Simulation summary

Within r2SCAN + SOC, chalcopyrite CdSiSb2 (remark: The undoped crystal's own electrons and holes change the coefficient by 10 μV/K or more up to 10¹⁹ per cm³ at 900 K, and the second set's often at heavier doping and lower temperature too. Those values hang on the gap, and on giving electrons and holes the same relaxation time. r2SCAN usually makes a gap too narrow. HSE06 gives these bands a gap of 0.84 eV) is found to have a undoped Seebeck coefficient (a, 300 K) of -599 μV/K, a undoped Seebeck coefficient (a, 600 K) of -270 μV/K, a undoped Seebeck coefficient (a, 900 K) of -180 μV/K, a undoped Seebeck coefficient (c, 300 K) of -371 μV/K, a undoped Seebeck coefficient (c, 600 K) of -213 μV/K and a undoped Seebeck coefficient (c, 900 K) of -149 μV/K.

Rh3YSi2 (space group Imma) was studied in r2SCAN + SOC (remark: The undoped crystal's own electrons and holes change the coefficient by 10 μV/K or more up to 10²¹ per cm³ at 300 K, up to 10²¹ at 600 K and up to 10²¹ at 900 K, and the second set's often at heavier doping and lower temperature too. Those values hang on the overlap, and on giving electrons and holes the same relaxation time), where its undoped conductivity over relaxation time (c, 300 K) equals 71 ×10¹⁸ per Ω m s, its undoped conductivity over relaxation time (c, 600 K) equals 75 ×10¹⁸ per Ω m s and its undoped conductivity over relaxation time (c, 900 K) equals 80 ×10¹⁸ per Ω m s.

Within DFT-r2SCAN, Bi2RuO6 (space group P42/mnm) (at 300 K) (remark: metallic, and in good metals electrons carry most of the heat; the lattice part leaves out scattering by electrons, so may be too high) is found to have a lattice thermal conductivity (a) of 3.1 W/(m K), a lattice thermal conductivity (b) of 3.1 W/(m K) and a lattice thermal conductivity (c) of 3.3 W/(m K).

Within r2SCAN + SOC, electrons as charge carriers in Bi4La2O9 (space group C2) is found to have a Seebeck coefficient at 900 K (doping 1e+18 per cm³) of -728 μV/K, a Seebeck coefficient at 900 K (doping 1e+19 per cm³) of -530 μV/K, a Seebeck coefficient at 900 K (doping 1e+20 per cm³) of -332 μV/K and a Seebeck coefficient at 900 K (doping 1e+21 per cm³) of -135 μV/K.